| Crystal | Symmetry | Case | Theory | Remark | Result |
|---|---|---|---|---|---|
| ferrous fluoride | Pa-3 | copper substituting for iron (Cu_{Fe}), 1 out of 16 | PBEsol | - | cell spin magnetic moment 61 Bohr magnetons; maximum site-projected spin moment 3.563 Bohr magnetons |
| (100)-oriented BaAu4As2 surface | C2/m | 12.0 Å thin film | PBEsol | - | vacuum work function 3.74 eV |
| Ca3Mg4 | I4/mmm | - | r2SCAN | - | mean atomic volume 30.2 Å3/atom |
| Hg2SnGeAs4 | Fmm2 | - | r2SCAN | - | computed E_g 0.00 eV |
| Cd2Hg2STe3 | R3m | - | r²SCAN+SOC | doubtful: it includes the strain energy of another functional's geometry | ΔH_f -0.38 eV per atom |
| La2Pd4AuAl3 | P-4m2 | neutral Au-on-Al antisite (5-fold site), 40-atom cell | PBEsol | - | average DOS within approximately ±0.4 eV of the Fermi level 0.552 states/eV per atom |
| Ni6Co4CuAl | Imm2 | - | r2SCAN | - | average DOS within approximately ±0.4 eV of the Fermi level 0.791 states/eV per atom; spin polarization near the Fermi level -61.57 %; maximum site-projected spin moment 1.955 Bohr magnetons |
| ScZrP2 | R-3m | - | OFR2 | - | average DOS within approximately ±0.4 eV of the Fermi level 0.371 states/eV per atom |